At the transition-state theory on ωB97M-V//r2SCAN+rVV10 level, bis(ethylcyclopentadienyl)ruthenium adsorbed on a full inhibitor layer of (dimethylamino)trimethylsilane (bound by SiMe3(NMe2) + H* → SiC3H9* + C2H7N; 0.7 per nm²) on methylated a-SiO2 representing SiOCH, with surface densities of 2.8 nm⁻² for Si-CH3 and 1.4 nm⁻² for OH (1.45 nm² cell) (remark: not checked against measurements; one patch of a glass that a learned potential made; the slab may have a lower form; with estimated vibrations) shows a Arrhenius activation energy of molecular desorption (250 °C) of 0.71 eV, a log10 of the rate constant of molecular desorption in s⁻¹ (150 °C) of 9.7, a log10 of the rate constant of molecular desorption in s⁻¹ (250 °C) of 11.4 and a log10 of the rate constant of molecular desorption in s⁻¹ (350 °C) of 12.5.